Q: What does B3LYP-D4/C-PCM give for the Si(OH)3-OSiH3 cluster (model for SiO2) at the second transition state of aqueous Si-O bond cleavage by acid hydrolysis with H3O⁺ (6 further explicit waters, etchant at 1 mol/L, associative path; at this point: Si-O breaks and 2 H transfers)?
A: The Si–O distance to the leaving group is 1.959 angstrom and the imaginary frequency magnitude is 621 cm-1.